Formula & Space group & System & Functional & Remark & Result \\
\hline
scandium aluminum niobium oxide (Sc$_2$AlNbO$_7$) & C2/m & C2/m site ordering, fraction of unlike pairs = 100% & HSE06 & doubtful: it includes the strain energy of another functional's geometry & relative energy vs. Cm ordering 8.304 meV per atom \\
Pd3Se4 & Fd-3m & - & HSE06 & - & N(E) within ~0.4 eV of E$_F$ 0.341 states/eV per atom \\
Ag$_4$SiGeS$_6$ & Cm & - & PBEsol & - & harmonic mean of the directional hole effective masses 0.763 m_0 \\
sodium titanium tantalum oxide (NaTiTa$_2$O$_6$) & Fm$\bar{3}$m & - & PBEsol & - & N(E) within ~0.2 eV of E$_F$ 0.404 states/eV per atom; spin polarisation near the Fermi level 61.18 %; max. atomic spin moment m$_s$ 1.784 Bohr magnetons \\